rev-vdW-DF2//r2SCAN+rVV10 run on clean (110) surface of tungsten, reaction Ta(NtBu)(NMe2)3 → Ta(NtBu)(NMe2)2* + NMe2* (Ta(NtBu)(NMe2)3 = (tert-butylimido)tris(dimethylamido)tantalum) at a full inhibitor layer of butanethiol (bound by BuSH → C4H9* + S* + ½ H2; 2.7 per nm²), supercell area of 1.48 nm² (remark: not checked against measurements; the inhibitors move aside, over an unknown barrier) finished: transition-state energy referenced to the reactants at infinite separation = 0.37 eV, barrier height measured from the adsorbed state = 1.19 eV, increase in TS energy caused by the inhibitor, relative to the uninhibited surface, each at its best site = 4.09 eV, energy of the adsorbed products relative to the separated reactants = -0.32 eV
optB88-vdW//r2SCAN+rVV10 run on amorphous SiO2 surface bearing 4.1 OH groups per nm², reaction O-H* + MoF6 → O-MoF5* + HF at a full inhibitor layer of (dimethylamino)trimethylsilane (bound by SiMe3(NMe2) + H* → SiC3H9* + C2H7N; 2.8 per nm²), supercell area of 1.45 nm² (remark: not checked against measurements; one patch of a glass that a learned potential made; the slab has a lower form) finished: transition-state energy referenced to the reactants at infinite separation = 1.48 eV, barrier height measured from the adsorbed state = 1.93 eV, energy of the adsorbed products relative to the separated reactants = 0.35 eV, energy of the separated products relative to the separated reactants = 0.74 eV